Computed values

compound  space group  theory  result
(ClO2)GeF5  C2221  r2SCAN+rVV10  formation energy from the elements -1.61 eV per atom
Sr2Au4GaGe3  P-4m2  r2SCAN meta-GGA  shortest Au–Ge distance 2.55 angstrom; shortest Au–Ga distance 2.63 angstrom; shortest Sr–Ge distance 3.39 angstrom
Rb2Sn2Ge2O7  P-3m1  r2SCAN meta-GGA  density-of-states mass of conduction electrons 1.1 mₑ; electron effective density of states (Nc) at 300 K 2.7e+19 per cm³; spacing of the two lowest CBs 1.94 eV; valence-band hole effective mass 2.6 mₑ; m*_DOS,h 4.3 mₑ; valence-band effective DOS at 300 K 2.2e+20 per cm³
Bi2AlCrO6  R3  HSE06 hybrid DFT  maximum magnitude of the atomic-sphere moment μ(Cr) 2.43 μ_B
BiFe(AsO4)2  I-4m2  HSE06 hybrid DFT  maximum magnitude of the atomic-sphere moment μ(Fe) 4.23 μ_B
LaMg5Ga2  Immm  r2SCAN meta-GGA  L* 84; redness (a*) -2; b* -1; metric chroma C*ab 2
TiMnGa4  P4/mmm  r2SCAN meta-GGA  Mn NQCC (absolute value) 48.6 MHz; highest ν_NQR(Mn) 14.6 MHz; principal EFG component Vzz at the Ga site 15.2 ×10²¹ V/m²; EFG asymmetry parameter η at the Ga site 0.68; Ga NQCC (absolute value) 62.8 MHz; highest ν_NQR(Ga) 33.7 MHz
BaNi2Zn  R-3m  r2SCAN meta-GGA  formation energy from the elements -0.14 eV per atom
NdFe4B4  P42/n  r2SCAN meta-GGA  mean net atomic charge of Nd from Bader analysis 1.61 e; mean net atomic charge of Fe from Bader analysis 0.28 e; mean net atomic charge of B from Bader analysis -0.68 e
ordered Rb0.8Na0.2I  R-3m  r2SCAN+rVV10  formation energy from the elements -1.65 eV per atom
Mg13Ga3  Amm2  r2SCAN meta-GGA  volume 21.3 Å3/atom
Ca2Fe2O5  Pbam  r2SCAN+U  mean net atomic charge of Ca from Bader analysis 1.60 e; mean net atomic charge of Fe from Bader analysis 1.80 e; mean net atomic charge of O from Bader analysis -1.36 e